At the LAK on r2SCAN geometries level, an H atom (of a hydroxyl; nearest O at 0.967 and 2.29 Å; its O has Ga at 1.99 Å (which has 5 O), Ga at 2.18 Å (6 O), In at 2.25 Å (6 O)) at interstitial H (charge -1; as a hydroxyl; nearest metals Ga at 2.4 Å, Ga at 2.7 Å, In at 2.7 Å, Ga at 2.8 Å and In at 3.2 Å) in amorphous ternary oxide containing indium and gallium in a mole ratio of 1 to 5 (remark: such values missed their lab check, which had only other elements; a learned potential made the glass; it may ionize in a larger cell; metals trap two of the electrons, and in HSE06 such forms are almost never as stable as charge +1) shows an electric quadrupole coupling constant C_Q of the ²H nucleus of 0.299 MHz and a quadrupolar asymmetry parameter η_Q of 0.03.

According to r2SCAN+rVV10, a shorted capacitor of polar (Pca21) Hf0.5Zr0.5O2 (001) between Ti-ended TiN(111) electrodes (8 cation planes thick, ordered alloy, rock-salt TiN strained to fit the film, single domain, polarization counted from cubic fluorite, with Ge in place of all the outermost cations at its top interface, polarized away from the top interface) (remark: not checked against measurements; an interface reacted; the film became distorted at an interface; the reference film became distorted at an interface) has a change in electron barrier height at the top interface relative to the stoichiometric interface of 1.43 eV.

At the transition-state theory on ωB97M-V//r2SCAN+rVV10 with a CCSD(T) cluster correction level, the etch step (*N)2(*NH)SiF + HF(g) + HF(g) → (*N)2SiF2···*NH2 + HF(g) (HF adding across the Si-N back bond (to *NH), with a second HF as the proton's relay) on β-Si3N4(0001) surface with 6.0 NH2 and 6.0 NH groups per nm² (cell area 1.50 nm²) (remark: r2SCAN+rVV10 missed its lab check on barriers; a higher saddle may lie on the way; the products lie above the transition state) shows a log10 of the first-order rate constant in s⁻¹ for reaction of the adsorbed reactant at 25 °C of -7.4, a log10 of the first-order rate constant in s⁻¹ for reaction of the adsorbed reactant at 250 °C of 1.0 and a log10 of the first-order rate constant in s⁻¹ for reaction of the adsorbed reactant at 600 °C of 5.4.

At the HSE06 level, a near-interface hydrogen interstitial in SiO2/4H-SiC(11-20) (1.8 Å inside a-SiO2 from interface 1, O coordination number 1 (q = +1) and 1 (q = -1)) (remark: one site in one model; its rebonding leaves an atom further out short of a bond; the defect moves or rebonds away from this site; its depth differs with its charge) shows a net spin magnetic moment in charge state +1 of 0.00 μB, a nearest-neighbor distance of the H atom, to O, charge state +1 of 0.962 Å and an IAO charge of the H atom, charge state +1 of 0.41 e.

According to ωB97X-D3(BJ), the transition state of the gas-phase ligand exchange Ir(acac)3 + BH3 → IrH(acac)2 + BH2OC(CH3)(CHC(CH3)(O)) (singlet path, step 2 of 2; acac: acetylacetonate) has a modulus of the imaginary frequency ω‡ of 108 1/cm and a Hirshfeld charge of the first reactant fragment of 0.07 e.

At the harmonic transition-state theory on r2SCAN+rVV10//rev-vdW-DF2 level, Ti(CH3)Cl3* + SiH3* → Ti(CH3)Cl2* + SiH3Cl* on Ti5Si3(0001) (Si/Ti termination) (remark: the same calculation in rev-vdW-DF2 missed its lab check on barriers; run without spin, with rev-vdW-DF2's change with spin added; the program warned about an electronic state; a lower minimum lies just before the saddle; no saddle was found on the path) shows a log10 of the forward reaction rate per site in s⁻¹ at unit coverages and 200 °C of 1.8, a log10 of the forward reaction rate per site in s⁻¹ at unit coverages and 300 °C of 4.0 and a log10 of the forward reaction rate per site in s⁻¹ at unit coverages and 400 °C of 5.6.

According to r2SCAN, polar orthorhombic (Pca21) Hf0.5Zr0.5O2 with Si on 3.12% of the cation sites and Ce on 3.12% of the cation sites (no applied stress, random alloy modelled by one Hf15Zr15SiCeO64 SQS, single-domain, axis convention: 1 the longest axis, 3 parallel to P on the fluorite-referenced branch) (remark: not checked against measurements) has an elastic stiffness C44 of 87 GPa, an elastic stiffness C55 of 83 GPa and an elastic stiffness C66 of 118 GPa.

According to rev-vdW-DF2, adsorbed Al(CH3)2F on the Al-terminated ZrAl3(110) slab in the D0₂₃ structure (remark: some starts fell apart, so it may be short-lived) has a shortest Al-Al bond length at the adsorbate/surface interface of 2.62 Å, a shortest adsorbate-to-substrate Al–Zr bond distance of 2.96 Å, a shortest adsorbate-to-substrate C–Al bond distance of 2.15 Å, a shortest adsorbate-to-substrate F–Al bond distance of 1.88 Å, a longest Al-C bond length in the adsorbate of 2.28 Å and an intra-adsorbate Al–F bond length of 1.88 Å.

According to PBEsol on HSE06 geometries, W on Hf's site next to interstitial O in monoclinic HfO2 (P21/c) (charge -1, spin 1/2, about C1 symmetry, nucleus: W with 8 O at 1.96 to 2.33 Å, part of the defect and with the most spin) (remark: transition-metal guests' couplings missed their lab check; the orbital term is left out, and may be large; the isotropic part lacks core polarization) has an axial part b of the tungsten-183 hyperfine interaction (A∥ = a_iso + 2b) of 32.1 MHz.

At the unimolecular rate theory on CCSD(T)//PBE0-D3(BJ) level, gaseous IrI3 (10 Pa in 100 Pa of N2) (remark: the same calculation in ωB97M-V missed its lab check on main-group rates; the program warned about an electronic state; a ground state's spin is unsure; spin-orbit coupling is treated only roughly) shows a log10 of the upper limit to the total single-step unimolecular decomposition rate in s⁻¹ at 100 °C of -9.9, a log10 of the upper limit to the total single-step unimolecular decomposition rate in s⁻¹ at 200 °C of -5.5, a log10 of the upper limit to the total single-step unimolecular decomposition rate in s⁻¹ at 300 °C of -2.7, a log10 of the upper limit to the total single-step unimolecular decomposition rate in s⁻¹ at 400 °C of -0.8 and a T(k_tot,upper = 0.01 s⁻¹) for one-step unimolecular decomposition of 335 °C.

According to PBEsol ΔSCF on r2SCAN geometries, a pair made of a substitutional oxygen impurity at the carbon site and a silicon-on-carbon antisite in 4H-CSi (4H polytype, charge 0, on the C site with 4 Si at 1.89 Å, atom: O with 2 Si at 1.67 Å, part of the defect) (remark: such values missed their lab check) has an O 1s binding energy minus that of oxygen substituting for carbon in charge state +2 of -2.62 eV.

According to r2SCAN on HSE06 geometries, a pair made of a substitutional calcium impurity at the gallium site and a substitutional manganese impurity at the gallium site in α-GaN (q = 0, S = 3/2, approximate Cs symmetry) has a total spin population on the Ca atoms of 0.00 electrons, a total spin population on the Ga atoms of 0.12 electrons, a total spin population on the Mn atoms of 2.84 electrons and a total spin population on the N atoms of 0.04 electrons.